crystal & space group & case & functional & result \\
\hline
CaNiSi2 & P63/mmc & (11-20) surface, 9.6 Å film & LDA & vacuum work function 4.16 eV \\
Ru2Co5 & - & thin film exposing the (0001) face, thickness ≈ 14 Å, indexed as {111} in the underlying cubic cell & HISS & magnetic moment per atom 1.64 μB/atom \\